| Crystal | Space group | Case | Method | Result |
|---|---|---|---|---|
| Zn2SiO4 (zinc silicate) | I-42d | Au_Si, 1 in 4 | DFT (PBEsol) | total magnetization of the cell 0.999 Bohr magnetons; largest single-site spin moment (m_max) 0.271 Bohr magnetons |
| InCuPtMg | F-43m | Co_Cu, 1 in 8 | DFT (PBEsol) | DOS near E_F (about ±0.4 eV) 0.344 states/eV per atom; spin polarization near E_F -5.11 %; total magnetization of the cell 0.667 Bohr magnetons; largest single-site spin moment (m_max) 0.820 Bohr magnetons |